Calculated properties

We ran PBEsol on HSE06 geometries on the In–vacancy pair (In(Ge)–V(Ge)) in alpha-Ge (at the measured lattice, charge -2, spin 1/2, about C2h symmetry, nucleus: Ge with 4 Ge at 2.45 to 2.49 Å, 4.61 Å from the atom with the most spin, mean of 2 alike) (remark: probably depends on the cell's size; sensitive to the k-mesh; the isotropic part lacks core polarization) and found that its a_iso(⁷³Ge) is 0.76 MHz and its anisotropic ⁷³Ge hyperfine coupling constant b (A∥ = a + 2b) is 0.10 MHz.